First-principles data

Task: estimate the RPBE on r2SCAN geometries result for Co impurity in TaN (tantalum nitride) in P6̄m2 (element-rich limits at μ_i = μ_i(pure element) or where a vacancy formation energy reaches zero, other compounds neglected) (remark: the same calculation in r2SCAN missed its lab check; this route is in doubt).
Answer: equilibrium activation energy of diffusion by N vacancies, from its most stable site (Ta-rich) 6.37 eV and equilibrium activation energy of diffusion by N vacancies, from its most stable site (N-rich) 12.04 eV